Relaxed structures from a DFT study of Ir(EtCp)(chd) adsorbed on Ir(211) precovered with 1.6 (EtCp) per nm²

They can include metastable forms and reference structures, such as a clean host or a free molecule. Learned potentials proposed many of the starting structures, and made any amorphous part.

A slab (C34H44Ir121), relaxed in rev-vdW-DF2 with the first 60 atoms held:
199
Lattice="13.643 0 0 -2.7286 13.3674 0 0 0 27.5" pbc="T T F"
Ir 6.822 0 6
Ir -0.273 1.337 6
Ir 6.276 2.674 6
Ir -0.819 4.01 6
Ir 5.73 5.347 6
Ir -1.364 6.684 6
Ir 5.184 8.02 6
Ir -1.91 9.357 6
Ir 4.639 10.694 6
Ir -2.456 12.031 6
Ir 2.183 0.446 6.788
Ir 8.732 1.782 6.788
Ir 1.637 3.119 6.788
Ir 8.186 4.456 6.788
Ir 1.091 5.792 6.788
Ir 7.64 7.129 6.788
Ir 0.546 8.466 6.788
Ir 7.094 9.803 6.788
Ir 0 11.139 6.788
Ir 6.549 12.476 6.788
Ir 11.187 0.891 7.575
Ir 4.093 2.228 7.575
Ir 10.642 3.565 7.575
Ir 3.547 4.901 7.575
Ir 10.096 6.238 7.575
Ir 3.002 7.575 7.575
Ir 9.55 8.912 7.575
Ir 2.456 10.248 7.575
Ir 9.004 11.585 7.575
Ir 1.91 12.922 7.575
Ir 0 0 8.363
Ir 6.549 1.337 8.363
Ir -0.546 2.674 8.363
Ir 6.003 4.01 8.363
Ir -1.091 5.347 8.363
Ir 5.457 6.684 8.363
Ir -1.637 8.02 8.363
Ir 4.912 9.357 8.363
Ir -2.183 10.694 8.363
Ir 4.366 12.031 8.363
Ir 9.004 0.446 9.151
Ir 1.91 1.782 9.151
Ir 8.459 3.119 9.151
Ir 1.364 4.456 9.151
Ir 7.913 5.792 9.151
Ir 0.819 7.129 9.151
Ir 7.367 8.466 9.151
Ir 0.273 9.803 9.151
Ir 6.822 11.139 9.151
Ir -0.273 12.476 9.151
Ir 4.366 0.891 9.938
Ir 10.914 2.228 9.938
Ir 3.82 3.565 9.938
Ir 10.369 4.901 9.938
Ir 3.274 6.238 9.938
Ir 9.823 7.575 9.938
Ir 2.729 8.912 9.938
Ir 9.277 10.248 9.938
Ir 2.183 11.585 9.938
Ir 8.732 12.922 9.938
Ir 13.349 1.334 10.732
Ir 6.251 2.662 10.716
Ir 12.81 3.99 10.693
Ir 5.71 5.345 10.711
Ir 12.257 6.673 10.707
Ir 5.167 8.024 10.708
Ir 11.708 9.374 10.691
Ir 4.62 10.691 10.715
Ir 11.169 12.026 10.712
Ir 4.071 13.362 10.719
Ir 8.161 4.45 11.45
Ir 2.16 0.442 11.483
Ir 8.716 1.769 11.464
Ir 1.597 3.112 11.493
Ir 1.058 5.778 11.497
Ir 7.612 7.126 11.46
Ir 0.515 8.452 11.475
Ir 7.064 9.822 11.503
Ir -0.032 11.146 11.479
Ir 6.533 12.475 11.498
Ir 11.208 0.86 12.277
Ir 4.103 2.234 12.331
Ir 10.662 3.575 12.253
Ir 3.515 4.899 12.29
Ir 10.098 6.242 12.255
Ir 3.004 7.538 12.29
Ir 9.55 8.92 12.268
Ir 2.459 10.253 12.276
Ir 9.01 11.576 12.302
Ir 1.915 12.928 12.286
Ir 6.559 1.337 13.108
Ir 6.007 4.02 13.087
Ir 12.542 5.358 13.095
Ir 5.471 6.688 13.079
Ir -1.644 8.059 13.051
Ir 4.891 9.346 13.13
Ir 11.452 10.696 13.127
Ir 4.34 12.027 13.058
Ir 10.911 13.349 13.096
Ir 13.099 2.639 13.353
Ir 1.934 1.783 13.775
Ir 8.406 3.134 13.756
Ir 7.919 5.778 13.776
Ir 7.336 8.435 13.761
Ir 0.257 9.786 13.762
Ir 8.953 0.461 13.853
Ir 1.275 4.468 13.899
Ir 0.797 7.136 13.88
Ir 6.774 11.088 13.935
Ir -0.309 12.47 13.901
Ir 10.747 2.23 14.478
Ir 9.748 7.548 14.549
Ir 2.635 8.907 14.492
Ir 4.334 0.885 14.58
Ir 3.81 3.605 14.582
Ir 10.342 4.851 14.569
Ir 9.272 10.136 14.597
Ir 2.131 11.525 14.569
Ir 8.699 12.89 14.617
Ir 3.266 6.296 14.665
Ir 12.176 6.776 15.319
C -0.431 2.77 15.605
H 1.262 1.45 15.776
C 0.235 4.119 15.763
H 4.709 11.573 15.753
C 5.747 11.903 15.772
H 6.113 6.177 15.923
H -1.229 9.851 15.938
C 6.103 13.349 15.947
H 13.355 0.658 15.988
C 11.805 2.882 16.099
C 5.13 5.755 16.134
C 6.848 11.061 16.12
C -0.121 12.516 16.068
H 6.932 0.895 16.217
C 0.262 1.586 16.247
C 4.881 4.31 16.282
C 11.508 4.309 16.326
C -0.83 5.064 16.331
C 0.945 11.502 16.345
C 3.291 0.448 16.398
H 8.463 2.88 16.365
H 1.096 4.057 16.437
C 7.531 13.301 16.403
H 6.731 10.044 16.498
C 7.985 11.949 16.502
H -1.124 12.339 16.481
H 5.686 3.625 16.557
C 3.481 4.175 16.649
H 4.709 8.535 16.639
C 9.639 9.361 16.607
C 4.669 0.215 16.704
C 2.935 5.566 16.733
C 4.026 6.512 16.653
C 9.762 7.868 16.65
H 0.723 10.486 16.652
C 2.185 12.124 16.727
C 7.868 0.815 16.785
H 2.769 1.308 16.804
H 11.545 2.219 16.938
H 8.873 7.347 17.033
C -1.484 9.526 16.967
H 8.666 9.63 17.042
H 10.657 0.709 17.054
H 10.803 4.521 17.143
C 11.036 7.273 17.108
C -1.393 8.023 17.113
H 10.758 11.158 17.125
C 8.31 2.206 17.225
H 1.972 5.816 17.177
H 8.761 11.648 17.2
H 5.268 0.922 17.275
H 3.094 3.37 17.277
H -0.535 5.422 17.337
C 4.116 7.868 17.289
H 3.098 8.293 17.341
C 10.778 10.073 17.321
H 3.144 10.381 17.481
H -0.753 9.985 17.649
H 7.648 0.235 17.703
H 10.958 6.381 17.736
C 3.078 11.448 17.737
H 4.103 11.839 17.713
C 0.429 1.7 17.767
H 9.244 2.19 17.81
H -0.581 7.656 17.751
H 7.535 2.654 17.868
H 1.004 2.594 18.058
H 0.949 0.815 18.165
H 13.096 1.762 18.275
H 10.62 9.939 18.413
H 5.765 7.409 18.645
C 4.739 7.804 18.691
H 4.781 8.807 19.142
H 1.497 11.193 19.227
C 2.513 11.611 19.157
H 4.154 7.153 19.358
H 2.459 12.672 19.446
H 3.148 11.093 19.892
